First-principles data

Cu3NiO6 (No. 12) by r2SCAN+U → net magnetic moment 0.10 μB per atom
LaCoInO5 (No. 55) by r2SCAN+U → volume 12.8 Å³ per atom
FeBeSi (No. 62), temperature: 300 by Boltzmann equation in PET-MAD, on a structure that the potential relaxed and DFT didn't → mean lattice thermal conductivity at 300 K by the Boltzmann equation in a learned potential 26.51 W/(m K), lattice thermal conductivity in its best direction at 300 K by the Boltzmann equation in a learned potential 28.65 W/(m K), lattice thermal conductivity in its worst direction at 300 K by the Boltzmann equation in a learned potential 23.32 W/(m K), ratio of the best direction's lattice thermal conductivity to the worst's at 300 K by the Boltzmann equation in a learned potential 1.23, mean lattice thermal conductivity with one isotope of each element at 300 K by the Boltzmann equation in a learned potential 27.08 W/(m K), mean width of the phonons, as a share of their frequency, at 300 K by the Boltzmann equation in a learned potential 0.50 %
Fr3KPt2BiSb3 (No. 6) by r2SCAN+rVV10 → volume 38.6 Å³ per atom
BaLa3O3 (P4/nmm) by r2SCAN → largest atomic moment 0.15 μB, magnetisation 0.10 T, size of the spin polarisation at Fermi level 5 %
cubic TiH2, (111) slab by r2SCAN → surface energy 1.35 J/m²
Y3TiO6 (No. 14) by r2SCAN+U → calculated least direct gap 1.77 eV
Co2HfSnO6 (No. 32) by r2SCAN+U+rVV10 → net magnetic moment 0.00 μB per atom